Relaxed structures from a DFT study of the reaction O-Mn(iPr-amd)* + HCOOH → O-Mn(O2CH)* + HiPr-amd (co-reactant's ligand exchange; following O-H* + Mn(iPr-amd)2 → O-Mn(iPr-amd)* + HiPr-amd; the grafted Mn is bonded to one O and one OH of the surface; iPr-amd = N,N'-diisopropylacetamidinato) on α-cristobalite SiO2(101) with 4.9 single silanols per nm²

They can include metastable forms and reference structures, such as a clean host or a free molecule. Learned potentials proposed many of the starting structures, and made any amorphous part.

A slab (CH16MnO66Si32, net moment 5 μB), relaxed in r2SCAN+rVV10 with the first 40 atoms held:
116
Lattice="12.8567 0 0 -2.0524 12.6918 0 0 0 27.5" pbc="T T F"
H 7.08 2.814 6
H 3.353 5.987 6
H -0.375 9.16 6
H 8.755 12.333 6
H 1.73 0.184 6.474
H 10.859 3.357 6.474
H 7.132 6.53 6.474
H 3.405 9.703 6.474
O 5.86 1.102 7.332
O 2.133 4.275 7.332
O 11.262 7.448 7.332
O 7.535 10.621 7.332
Si 6.589 2.542 7.355
Si 2.862 5.715 7.355
Si -0.866 8.888 7.355
Si 8.264 12.061 7.355
Si 2.254 0.294 7.843
O 9.266 0.518 7.774
Si 11.383 3.467 7.843
O 5.539 3.691 7.774
Si 7.656 6.64 7.843
O 1.812 6.864 7.774
Si 3.929 9.813 7.843
O 10.942 10.037 7.774
O 0 2.816 7.898
O 9.129 5.989 7.898
O 5.402 9.162 7.898
O 1.675 12.335 7.898
Si 5.232 0.017 8.345
O 2.383 1.84 8.29
Si 1.505 3.19 8.345
O 11.512 5.013 8.29
Si 10.634 6.363 8.345
O 7.785 8.186 8.29
Si 6.907 9.536 8.345
O 4.058 11.358 8.29
O 7.806 2.577 8.414
O 4.078 5.75 8.414
O 0.351 8.923 8.414
O 9.48 12.096 8.414
Si 5.38 4.894 8.847
Si 10.775 11.239 8.843
Si 9.104 1.716 8.854
O 10.408 2.671 8.862
O 6.68 5.851 8.864
Si 1.649 8.066 8.854
O 2.952 9.02 8.865
O -0.772 12.187 8.868
O 5.315 0.665 9.809
O 10.656 7.005 9.825
O 6.884 10.183 9.831
O 1.55 3.761 9.863
O 8.908 1.123 10.342
O 5.192 4.321 10.342
O 10.535 10.658 10.328
O 1.446 7.516 10.36
Si 4.632 0.391 11.227
O 1.84 11.638 11.194
O 0.079 2.13 11.322
Si 0.924 3.509 11.331
O 9.307 5.292 11.267
Si 10.042 6.732 11.292
O 5.509 8.506 11.291
Si 6.294 9.926 11.313
O 3.577 1.575 11.52
O -0.039 4.75 11.683
O 9.003 7.906 11.67
Si 11.08 10.819 11.836
O 5.269 11.094 11.768
Si 9.425 1.303 11.868
Si 5.732 4.503 11.857
Si 1.973 7.681 11.883
O -0.289 10.186 11.933
O 7.203 3.876 12.031
O 3.442 7.048 12.045
O 10.886 0.635 12.051
O 9.587 2.865 12.241
O 5.816 6.055 12.285
O 2.099 9.249 12.306
Si 1.224 10.596 12.266
O -1.616 12.369 12.271
O 5.758 0.451 12.382
Si 12.412 1.034 12.397
Si 8.741 4.237 12.366
O 11.241 6.757 12.375
Si 4.978 7.429 12.381
O 7.502 9.915 12.381
O 2.081 3.448 12.48
Si 3.469 2.656 12.725
O 8.372 0.57 12.845
O 4.708 3.676 12.798
Si -0.314 5.9 12.789
Si 8.809 9.058 12.802
O 10.103 10.03 12.836
O 0.953 6.907 12.866
Si 5.037 12.271 12.873
O 1.318 11.343 13.738
O -0.245 1.662 13.881
O 8.833 4.861 13.855
O 5.214 7.995 13.886
O 3.531 1.812 14.135
H 4.924 8.885 14.108
H 0.507 11.752 14.127
H 9.704 5.06 14.216
O -0.666 5.223 14.224
O 8.658 8.448 14.287
O 4.575 11.791 14.316
H 2.707 1.369 14.441
H -0.299 4.354 14.41
H 0.192 1.096 14.538
H 7.854 7.957 14.484
Mn 2.843 12.579 14.721
O 1.75 0.162 15.272
C 2.437 0.021 16.321
O 1.639 12.61 16.358
H -0.141 12.675 17.287

A slab (CH16MnO66Si32, net moment 5 μB), relaxed in r2SCAN+rVV10 with the first 40 atoms held:
116
Lattice="12.8567 0 0 -2.0524 12.6918 0 0 0 27.5" pbc="T T F"
H 7.08 2.814 6
H 3.353 5.987 6
H -0.375 9.16 6
H 8.755 12.333 6
H 1.73 0.184 6.474
H 10.859 3.357 6.474
H 7.132 6.53 6.474
H 3.405 9.703 6.474
O 5.86 1.102 7.332
O 2.133 4.275 7.332
O 11.262 7.448 7.332
O 7.535 10.621 7.332
Si 6.589 2.542 7.355
Si 2.862 5.715 7.355
Si -0.866 8.888 7.355
Si 8.264 12.061 7.355
Si 2.254 0.294 7.843
O 9.266 0.518 7.774
Si 11.383 3.467 7.843
O 5.539 3.691 7.774
Si 7.656 6.64 7.843
O 1.812 6.864 7.774
Si 3.929 9.813 7.843
O 10.942 10.037 7.774
O 0 2.816 7.898
O 9.129 5.989 7.898
O 5.402 9.162 7.898
O 1.675 12.335 7.898
Si 5.232 0.017 8.345
O 2.383 1.84 8.29
Si 1.505 3.19 8.345
O 11.512 5.013 8.29
Si 10.634 6.363 8.345
O 7.785 8.186 8.29
Si 6.907 9.536 8.345
O 4.058 11.358 8.29
O 7.806 2.577 8.414
O 4.078 5.75 8.414
O 0.351 8.923 8.414
O 9.48 12.096 8.414
Si 9.104 1.72 8.854
O 10.409 2.674 8.863
Si 5.377 4.889 8.852
O 6.679 5.846 8.865
Si 1.651 8.066 8.856
O 2.953 9.021 8.866
Si 10.777 11.24 8.853
O -0.772 12.19 8.866
O 5.281 0.659 9.816
O 1.537 3.822 9.828
O 10.667 7.004 9.822
O 6.896 10.164 9.831
O 5.172 4.295 10.34
O 8.908 1.166 10.355
O 1.459 7.529 10.371
O 10.569 10.69 10.36
Si 4.637 0.432 11.266
O 0.081 2.177 11.272
Si 0.882 3.587 11.277
O 9.189 5.368 11.252
Si 9.998 6.772 11.266
O 5.51 8.527 11.346
Si 6.268 9.963 11.306
O 1.774 11.707 11.257
O 3.593 1.628 11.56
O -0.12 4.807 11.604
O 9.002 7.995 11.591
O 5.264 11.174 11.647
Si 9.399 1.362 11.886
Si 5.68 4.489 11.865
Si 1.95 7.692 11.907
Si 11.061 10.876 11.889
O 10.874 0.729 12.079
O 7.156 3.873 12.065
O 3.419 7.073 12.117
O -0.308 10.26 12.064
O 5.798 6.055 12.232
O 9.553 2.932 12.276
O 2.065 9.264 12.328
Si 1.226 10.635 12.324
O -1.663 12.432 12.315
O 5.775 0.454 12.393
Si 12.406 1.12 12.385
O 2.047 3.586 12.4
Si 8.688 4.29 12.362
O 11.164 6.769 12.386
Si 4.971 7.432 12.409
O 7.477 9.994 12.38
Si 3.371 2.718 12.737
O 4.649 3.703 12.838
Si -0.371 5.916 12.761
Si 8.764 9.1 12.755
Si 5.044 12.282 12.837
O 8.362 0.61 12.853
O 0.903 6.909 12.857
O 10.064 10.061 12.861
O 8.961 4.909 13.847
O 1.494 11.272 13.843
O -0.173 1.734 13.87
O 5.239 8.005 13.902
H 8.647 5.803 14.03
H 1.236 12.199 13.976
O 3.125 1.893 14.127
H 12.378 2.63 14.056
O -0.627 5.155 14.177
O 8.49 8.318 14.157
O 4.784 11.609 14.243
H 11.299 5.118 14.432
H 2.225 1.961 14.468
H 4.497 8.002 14.531
H 7.578 8.383 14.469
Mn 3.312 10.702 14.98
O 3.028 8.577 15.351
C 2.541 8.913 16.473
O 2.439 10.122 16.799
H 2.199 8.134 17.166
